Compound; Symmetry; System; Functional; Remark; Result
Ba3Sr3Sb2N2; P63/mmc; holes; r²SCAN with spin–orbit coupling; The undoped crystal's own electrons and holes change the coefficient by 10 μV/K or more up to 10¹⁸ per cm³ at 900 K, and the second set's often at heavier doping and lower temperature too. Those values hang on the gap, and on giving electrons and holes the same relaxation time. r2SCAN usually makes a gap too narrow. HSE06 gives these bands a gap of 1.25 eV; Seebeck coefficient at 600 K (doping 1e+21 per cm³) 71 μV/K
ε-InSe; P-6m2; electrons; HSE06 with spin–orbit coupling; -; highest power factor over relaxation time (900 K) 12 ×10¹⁰ W/(m K² s)
hexagonal Au4 Ca1 Sr1; P6/mmm, hexagonal; 197Au Mössbauer spectrum; DFT (r2SCAN); -; "quadrupole splitting (Au) 2.58 mm/s; field gradient Vzz (Au) 24.3 ×10²¹ V/m²; field gradient's asymmetry (Au) 0.00"
monoclinic Cs2 Ir1 O12 Pa3; C2/m, monoclinic; 193Ir Mössbauer spectrum; DFT (r2SCAN); -; "quadrupole splitting (Ir) -2.28 mm/s; field gradient Vzz (Ir) -14.8 ×10²¹ V/m²; field gradient's asymmetry (Ir) 0.05"
tetragonal La1 Rh1 Sn5; P4/mmm, tetragonal; -; DFT (r2SCAN); -; bulk over shear modulus 3.18
monoclinic H1 Li1 Mn1 O5 S1; P2₁/c, monoclinic; -; r²SCAN with spin–orbit coupling; -; "orbital moments (spins along b, Mn) 0.002 μB; orbital moments (spins along [1 0 0.69], Mn) 0.002 μB"
orthorhombic Ag1 Se3 Sr1 Y1; Cmcm, orthorhombic; -; HSE06 with spin–orbit coupling; -; undoped Seebeck coefficient (900 K) -160 μV/K
tetragonal Ga1 Ir1 Zr4; P4/mcc, tetragonal; -; DFT (r2SCAN); -; "quadrupole coupling size (Ir) 525 MHz; highest NQR line (Ir) 263 MHz"
hexagonal In1 S1; P-6m2, hexagonal; -; r²SCAN with spin–orbit coupling; -; undoped carriers of each sign (600 K) 1.2e+14 per cm³
low cristobalite (SiO₂); -; at 300 K; DFT (r2SCAN); -; "four phonon percent of heat carrying phonons scattering 9; tunnelling percent of conductivity 8"
tetragonal Ca3 Ge2; P4/mbm, tetragonal; -; DFT (r2SCAN); -; volume 26.8 Å³/atom
orthorhombic Bi₂Al₄O₉(001)/orthorhombic ZnSb(100) junction; -; -; r²SCAN+rVV10 with HSE06 band edges; -; "valence offset (film less substrate) -2.74 eV; conduction offset (film less substrate) 0.50 eV"
monoclinic Hf3 N2 O3; Cm, monoclinic; C_O center, site 2a at 0.17 0 0.87, in the growth that favours it most; r²SCAN with HSE06 band edges; further charges may be stable; "formation energy with Fermi level at valence band top (charge +3) -0.32 eV; formation energy with Fermi level at valence band top (charge +2) 0.67 eV; formation energy with Fermi level at valence band top (charge +1) 2.41 eV; formation energy with Fermi level at valence band top (charge 0) 4.62 eV; formation energy with Fermi level at valence band top (charge -1) 5.78 eV; formation energy with Fermi level at valence band top (charge -2) 7.25 eV"
tetragonal B2 Mn1 Ru5 Sc2; P4/mbm, tetragonal; -; r²SCAN with spin–orbit coupling; -; "magnetic anisotropy constant -0.15 MJ/m³; magnetic anisotropy energy -0.12 meV per magnetic atom"
CaPtCuAl5; Imm2; -; DFT (r2SCAN); -; "field gradient Vzz (Pt) 2.28 ×10²¹ V/m²; field gradient's asymmetry (Pt) 0.76"
orthorhombic Sr₂Si; -; -; r²SCAN with spin–orbit coupling; The undoped crystal's own electrons and holes change the coefficient by 10 μV/K or more up to 10¹⁸ per cm³ at 600 K and up to 10¹⁹ at 900 K, and the second set's often at heavier doping and lower temperature too. Those values, of which some even have their sign reversed, hang on the gap, and on giving electrons and holes the same relaxation time. r2SCAN usually makes a gap too narrow; undoped Seebeck coefficient with scattering by density of states (300 K) -964 μV/K
tetragonal Ba1 Co1 La2 S5; I4/mcm, tetragonal; -; DFT (r2SCAN); -; distance to the next valence band of its spin 0.08 eV
monoclinic Ni2 O16 P5; P2/c, monoclinic; -; r²SCAN+U; -; elastic constant (C46) 7.3 GPa
Mg2NF; I41/amd; interstitial F, in the growth that favours it most; r²SCAN with HSE06 band edges; -; "formation energy with Fermi level at valence band top (charge +2) 1.57 eV; formation energy with Fermi level at valence band top (charge 0) 2.94 eV"
orthorhombic In3 Ir1 La1; Pnma, orthorhombic; 193Ir Mössbauer spectrum; DFT (r2SCAN); -; "quadrupole splitting (Ir) 0.58 mm/s; field gradient Vzz (Ir) 3.77 ×10²¹ V/m²; field gradient's asymmetry (Ir) 0.05"
rhombohedral Sb4 Se3; R-3m, rhombohedral; electrons as charge carriers; HSE06 with spin–orbit coupling; -; Seebeck coefficient at 900 K (doping 1e+20 per cm³) -2 μV/K
tetragonal Au2 Pr1 Si2; I4/mmm, tetragonal; -; DFT (r2SCAN); -; "field gradient Vzz (Au) -11.9 ×10²¹ V/m²; field gradient's asymmetry (Au) 0.00; quadrupole coupling size (Au) 157 MHz; highest NQR line (Au) 78.5 MHz; field gradient Vzz (Si) 0.61 ×10²¹ V/m²"
monoclinic C2 Li1 O2; C2/m, monoclinic; S_O center, site 4h at 0 0.26 0.5, in the growth that favours it most; r²SCAN with HSE06 band edges; -; formation energy with Fermi level at valence band top (charge +1) 0.22 eV
tetragonal Eu1 Ni2 Sb2; I4/mmm, tetragonal; -; r²SCAN+U; -; Curie Weiss temperature -19 K